Calculated properties

With RPBE//r2SCAN+rVV10, we obtain for a neutral Bi atom on Si's site in clean Si(001)-2×1 (2.36 nm² cell) (remark: r2SCAN+rVV10 missed its lab check) a segregation energy from the ninth atomic layer to the sixth atomic layer (negative if favourable) of -0.13 eV.
With DFT (r2SCAN), we obtain for Ge solute at the CSL-matched Cu(111)‖Ru(0001) interface (1 solute per 0.72 nm², 13:12 surface unit cell match, twist angle 16.1°, Ru strain -2.7% and -2.7%) (remark: this method missed its lab check; an idealized interface, with no sites tried inside the Ru; the conductor would break within itself first) a Rice-Wang change in the work of separation per solute atom (negative if embrittling) (solute on the Cu fracture surface) of -0.41 eV and a change in the work of separation per area (solute on the Cu fracture surface) of -0.09 J/m².
With optB88-vdW//r2SCAN+rVV10, we obtain for the reaction O-H* + HBpin → O-B(pin)* + H2 (HBpin = pinacolborane) on amorphous Al2O3 with 7.2 OH per nm² (1.11 nm² cell) (remark: not checked against measurements; one patch of a glass that a learned potential made; other bonds change too; the slab has a lower form) a reaction energy (from the separated reactants to the adsorbed products) of -1.87 eV, a reaction energy (from the separated reactants to the separated products) of -1.75 eV and a desorption energy of the gaseous product of 0.12 eV.
Calculations on the gas-phase ligand exchange ReF6 + Si2H6 → ReHF5 + SiH3SiH2F with transition-state theory with Eckart tunneling on PBE0-D3(BJ)//ωB97X-D3(BJ) (remark: not checked against measurements; strong spin-orbit coupling is left out) yield a log10 of the rate constant in cm³ molecule⁻¹ s⁻¹ (100 °C, high-pressure limit) of -25.0, a log10 of the rate constant in cm³ molecule⁻¹ s⁻¹ (200 °C, high-pressure limit) of -22.7, a log10 of the rate constant in cm³ molecule⁻¹ s⁻¹ (300 °C, high-pressure limit) of -21.2 and a log10 of the rate constant in cm³ molecule⁻¹ s⁻¹ (400 °C, high-pressure limit) of -20.1.
With rev-vdW-DF2, we obtain for the reaction CH3CH2CH2CH* → CH3CH2CH2C* + H* on Al/Ni-terminated NiAl(110) a C-H distance in the transition state (breaking bond) of 1.58 Å, a magnitude of the transition state's imaginary frequency (rigid slab) of 733 cm-1, a net Bader charge on the adsorbate in the transition state of -1.15 e and a zero-point correction to the forward barrier of -0.12 eV.
With r2SCAN+rVV10, we obtain for SF6 on am-SiO2 with a surface Si-CH3 concentration of 4.1×10¹⁴ cm⁻² (intact molecule, surface coverage 0.69 nm^-2) (remark: one small patch, and a learned potential made the glass) a net Bader charge on the adsorbate of -0.03 e and a vacuum level shift on adsorption of 0.02 eV.
Calculations on an extra Zn atom in organosilicate glass (SiCOH) with one methyl group to three Si (charge 0, mean over cells' lowest sites) with DFT (r2SCAN) (remark: not checked against measurements; the glass is a bond-switching model) yield a solution energy (against bulk Zn) of 1.40 eV and a solution energy (against a free Zn atom) of -0.07 eV.
With DFT (r2SCAN), we obtain for iridium (Fm-3m) (fully relaxed (001)[110] shear deformation) a strain normal to the plane (at 1.4% shear strain) of 0.0 %, a strain normal to the plane (at 3.5% shear strain) of 0.2 % and a strain normal to the plane (at 7% shear strain) of 0.7 %.
Calculations on a Ga atom (bonded to 4 O; 2.44 Å from the defect) at an O vacancy holding two H (charge 0; as two H on metals; the missing O was bonded to 3 Ga; nearest metals Ga at 1.6 Å, Ga at 2.1 Å, Ga at 2.8 Å, Ga at 2.9 Å and Zn at 3.3 Å) in melt-quenched amorphous InGaZnO4 (quench rate 3 K/ps) with LAK on r2SCAN geometries (remark: such values missed their lab check; a learned potential made the glass; includes a lasting rearrangement of the glass) yield a quadrupole coupling C_Q of ⁷¹Ga of 23.7 MHz.
Calculations on the Vac_Al-B_Al complex in wurtzite aluminium nitride (P6_3mc) (global-minimum configuration found for each charge state) with hybrid DFT (HSE06) (remark: not checked against measurements) yield a relaxation volume (charge -2, Fermi level at the valence band top) of -4.5 Å³, a relaxation volume (charge -2, Fermi level at the conduction band bottom) of -18.5 Å³, a slope of the formation energy with tensile biaxial strain in the (001) plane (charge -2, Fermi level at the valence band top) of -164 meV/%, a slope of the formation energy with tensile strain under uniaxial stress along [100] (charge -2, Fermi level at the valence band top, minimum over orientations) of -87 meV/% and a slope of the formation energy with tensile strain under uniaxial stress along [100] (charge -2, Fermi level at the valence band top, maximum over orientations) of -38 meV/%.
Calculations on tetragonal P42/nmc Hf0.5Zr0.5O2 with Zn substituting 9.38% of the cation sites and charge-compensating vacancies on 4.69% of the O sites (zero pressure, one Zr15Hf14Zn3O61 SQS) with r2SCAN+rVV10 (remark: the tetragonal cell is distorted, and is tetragonal only on average) yield an effective coordination number of Zn of 4.1, a mean bond length of Zn of 2.015 Å, an effective coordination number of Hf of 6.6, a mean bond length of Hf of 2.129 Å, an effective coordination number of Zr of 6.6 and a mean bond length of Zr of 2.143 Å.
Calculations on the 23 non-hydroxyl O atoms (those within 4 Å of the defect) at an O vacancy holding two H (charge +2; as one H on metal and a hydroxyl; the missing O was bonded to 1 Ga and 3 Zn; nearest metals Zn at 1.8 Å, Zn at 1.9 Å, Zn at 2.1 Å, Ga at 2.4 Å and In at 3.4 Å) in amorphous In-Ga-Zn oxide (In:Ga:Zn = 1:2:1) with DFT (r2SCAN) (remark: not checked against measurements; a learned potential made the glass; without the cell's charged background, about 0.2 eV higher per unit of positive charge) yield a mean initial-state O 1s binding-energy shift (relative to the same atoms without the defect) of 0.36 eV.
With LAK + Boltzmann transport with a constant mean free path, we obtain for Nb5Ga3 (I4/mcm) (r2SCAN-optimized geometry) (remark: the same calculation in r2SCAN missed its lab check; may not be converged; so anisotropic that a polycrystal's value can lie far from the mean) an apparent carrier density from the size of the mean Hall coefficient at 295 K of 3.06 ×10²² cm⁻³ and a Hall mobility at 295 K per nm of mean free path of 0.923 cm²/(V s).
Calculations on three-step thermal ALD of Al3Ta with TaCl5, Al(CH3)3 and H2 pulses, in that order, on Al-terminated Al3Ta(110) (doses: 10 Pa for 2 s then 100 Pa for 10 s then 100 Pa for 10 s, with 5 s purges) with a mean-field microkinetic model on rev-vdW-DF2 (worse than guessing on published processes) (remark: this model missed its lab check; saturation is unsure, as dense layers rebuild the surface; no growth of Al3Ta, with solid TaC favoured; that may be false, as this functional puts deposition too far uphill; a gap in growth may be false, as a full layer can jam in the model) yield a net Al growth per cycle (200 °C) of 0.00 atoms/nm² and a net Ta growth per cycle (200 °C) of 0.00 atoms/nm².
With r2SCAN+rVV10, we obtain for the reaction iPrOH → OiPr* + H* (by O-H scission; iPrOH = isopropanol) on clean (110) facet of W (1.13 nm² periodic slab model) (remark: not checked against measurements) a reaction energy (from the separated reactants to the adsorbed products, with the surface annealed) of -2.91 eV.
Calculations on the reaction C6H15O3Si* + H2O → Si(nPr)(OMe)3 + OH* at a full inhibitor layer of trimethoxy(propyl)silane (bound by Si(nPr)(OMe)3 → SiC6H15O3* + ½ H2; 1.9 per nm²) on clean (0001) facet of Ru (10 Pa gas pressure, 1.57 nm² cell) with transition-state theory on r2SCAN+rVV10 (remark: this method missed its lab check on layers' densities and losses) yield a log10 of the rate constant of desorption of the gaseous product in s⁻¹ (250 °C) of 8.6 and a log10 of the reaction probability per collision (250 °C) of -9.3.
With harmonic transition-state theory on r2SCAN+rVV10//rev-vdW-DF2, we obtain for dissociation of adsorbed SiClF2 into adsorbed SiClF and an adsorbed F atom on Si-terminated PtSi(011) (axes b < a < c) (remark: the same calculation in rev-vdW-DF2 missed its lab check on barriers) a log10 of the forward rate constant in s⁻¹ (200 °C) of 4.9, a log10 of the forward rate constant in s⁻¹ (300 °C) of 6.3, a log10 of the forward rate constant in s⁻¹ (400 °C) of 7.2 and a log10 of the backward rate constant in s⁻¹ (300 °C, per site at unit coverages) of 4.8.
With transition-state theory on r2SCAN+rVV10, we obtain for one CH4 molecule in amorphous SiO2 containing one OH for every six silicon atoms (simulated as Si36O75H6) (diffusion bottleneck of a single cell, in an Si10O10 ring, centered 2.37 Å from the closest atom of the guest-free glass, closest contact d(H–O) = 2.02 Å) (remark: not checked against measurements; the glass is a bond-switching model; uncertain by an order of magnitude or more; a real film may be far more permeable) a log10 of the permeability in mol/(m s Pa) (that cell's, dilute gas, 25 °C) of -29.5, a log10 of the permeability in mol/(m s Pa) (that cell's, dilute gas, 200 °C) of -24.1 and a log10 of the permeability in mol/(m s Pa) (that cell's, dilute gas, 400 °C) of -21.3.
Calculations on an isolated Mn⁰–Tl⁰ atom pair (lowest-energy spin-unrestricted solution found) with scalar-relativistic CCSD(T) (remark: unlike r2SCAN's) yield a net number of unpaired spins (1.5 Å apart) of 2.
Calculations on hafnium interstitial in amorphous Ti42C17N41 (initial guess: largest voids, structure relaxed, mean across sites) with RPBE on r2SCAN geometries (remark: the same calculation in r2SCAN missed its lab check; a learned potential made the glass; single hops understate the barrier to diffusion) yield a barrier of the easiest single hop of 1.48 eV and a solution energy at the easiest hop's saddle (against bulk Hf) of -0.10 eV.
With PBEsol ΔSCF on r2SCAN+rVV10 geometries, we obtain for a C atom (in C9H17N2Zr; bonded to H, 2 C and Zr; one of 5 alike) of the adsorbed product of the step N-H* + ZrCp(NMe2)3 → N-Zr(C5H5)(NMe2)2* + HNMe2 on β-Si3N4(0001) with 6.0 NH2 and 6.0 NH per nm² (coverage 0.67 per nm²) (remark: not checked against measurements; the product may have lower forms) a core-level C 1s binding-energy shift (relative to C bonded to H, 2 C and Zr in gaseous ZrCp(NMe2)3) of -0.90 eV.
Calculations on wz-AlN with a cation-site La concentration of 16.7% ((0001) epitaxial film, biaxial strain of +1%, alloy modelled by one Al40La8N48 SQS, spatially uniform P reversal passing through hexagonal BN-like layers) with DFT (PBEsol) (remark: not checked against measurements) yield a switching barrier of 370.5 meV per formula unit, an energy of the reversed state relative to the start, with the dopants left in place of 10.1 meV per formula unit and a spontaneous polarization (half the charge switched along c) of 116.6 μC/cm².
Calculations on the surface reaction CH3(ads) + O(ads) → CH2(ads) + OH(ads) on Co(0001) with rev-vdW-DF2 (remark: not checked against measurements) yield a reaction energy (each species adsorbed separately) of 0.41 eV.
With HSE06 on r2SCAN geometries, we obtain for the P42/mnm phase of SnO2 containing 1.1×10²¹ bromine atoms per cm³ in place of 2.08% of its oxygen atoms (periodic array of neutral dopants, at the undoped r2SCAN lattice, site symmetry m, no spin-orbit coupling) (remark: not checked against measurements; another form is close in energy, and other methods may prefer it) a Fermi level above the conduction band edge (undoped host with as many electrons in jellium) of 1.356 eV.